Simulation summary

CNTi2 [P-3m1], Hf substitutional on Ti, doped with 5.56% hafnium / GGA-PBEsol / density of states within about 0.4 eV of the Fermi level 0.413 states/eV per atom
Al2AsGaP2 [Imm2] / r²SCAN (remark: doubtful: it includes the strain energy of another functional's geometry) / formation energy -0.64 eV/atom
AgAl2Cu(110) surface [P4mm], 6.0 Å thick film / GGA-PBEsol / work function 4.45 eV
Mo3Te8W [Imm2], neutral antisite W on the Mo sublattice (site 2 of 2), 24 atoms/cell / GGA-PBE / calculated widest gap near the Fermi level 0.745 eV / calculated gap between filled and empty levels 0.745 eV
AsIn3PSb(100) surface [Imm2], 8.7 Å thick film / GGA-PBEsol / calculated smallest direct gap 0.637 eV
Cd4S3Se [P3m1], In substitutional on Cd (site 2 of 4), doped with 25% indium / r²SCAN (remark: doubtful) / calculated widest gap near the Fermi level 0.451 eV
N3NbTi2 [Immm], neutral Nb vacancy, 30 atoms/cell / GGA-PBE / density of states within about 0.4 eV of the Fermi level 0.403 states/eV per atom
Al2C4Ta3Ti3 [P3m1], Hf substitutional on Ti (site 2 of 3), doped with 11.1% hafnium / MS2 / density of states within about 0.4 eV of the Fermi level 0.304 states/eV per atom
TeI, Se substituting for I (2-fold site) in a sheet, 1 in 16 / PBEsol+D3 (remark: doubtful) / net spin moment of the cell 0.493 μB / largest spin moment on one atom 0.096 μB
AlGa2InO8Zn2 [C2/m] / GGA-PBE (remark: doubtful) / hole mass (harmonic mean over directions) 2.463 m_e
InGa3As2Sb2 [Amm2], neutral Ga vacancy (site 1 of 2), 32-atom cell, from the pure elements / GGA-PBE / formation energy 2.42 eV
Cd2MgO4Zn [Pm] / HSE06@PBE / calculated widest gap near the Fermi level 2.000 eV / calculated gap between filled and empty levels 2.000 eV
BaSrTi2O6 (BST 50/50) [Fm-3m] / PW91 / formation energy -3.31 eV/atom
GeCr2SiTe6 [R3], sheet, 1 layer / rVV10 / formation energy -0.02 eV/atom
CdHg3Te4 [Pmm2], Al substitutional on Hg (site 1 of 4), 1 out of 12 / GGA-PBEsol (remark: doubtful) / substitution energy -0.16 eV
MoN2Ti [P3m1], neutral N vacancy (site 4 of 4), 32-atom supercell, referenced to the pure elements / GGA-PBEsol / formation energy 3.32 eV
LaRu2Si2(100) surface [I4/mmm], 6.3 Å thick film / GGA-PBE (remark: doubtful: it includes the strain energy of another functional's geometry) / surface energy 1.96 J/m2
N5Ti4Zr4 [P-4m2], C substitutional on N (next to 2 Ti and 4 Zr), doped with 20% carbon / DFT-LDA / density of states within about 0.4 eV of the Fermi level 0.591 states/eV per atom
GaSb (gallium(III) antimonide) [P3m1], neutral interstitial H atom, antimony-rich, 36 atoms/cell / GGA-PBEsol (remark: doubtful) / formation energy 1.12 eV
SSe3W2 [Pmn21], two-dimensional crystal, 3-layer / PBE+D3(BJ) (remark: doubtful) / ionization energy 5.23 eV
ZnCd7Te8 [P3m1] / MACE-MPA-0 (machine-learned potential) / transverse speed of sound in a polycrystal 1.524 km/s / elastic Debye temperature 154.4 K
AlGaS3(010) surface [Cm], 5.4 Å thick film / PBE+D3(BJ) / calculated band gap 1.72 eV
Ru2TiW(110) surface [P4/mmm], 10.4 Å thick film / GGA-PBE / density of states within about 0.2 eV of the Fermi level 0.989 states/eV per atom
K2PPb2Sb(11-20) surface [P3m1], 4.4 Å thick film / GGA-PBE / mean distance to the nearest neighbour 2.926 Å / distance between the film's outermost nuclei 3.178 Å / shortest distance between two atoms 2.583 Å